Formula & System & Method & Result \\
\hline
gaseous InBr3⁻ & doublet, anion of: indium tribromide & ωB97X-D3(BJ) & In–Br distance (center to ligand) 2.567 Å; smallest Br–In–Br bond angle 107 degrees; largest Br–In–Br bond angle 108 degrees \\
gaseous InBr3 & - & PBE0-D3(BJ) & central-atom-to-ligand In-Br distance 2.436 Å; IAO atomic charge at the In center 0.81 e; q$_{Bader}$(In), central atom 1.43 e \\
gaseous InBr3(NHMe2) & - & PBE0-D3(BJ) & central-atom-to-ligand In-Br distance 2.476 Å; central-atom-to-ligand In-N distance 2.281 Å; IAO atomic charge at the In center 0.77 e; q$_{Bader}$(In), central atom 1.49 e \\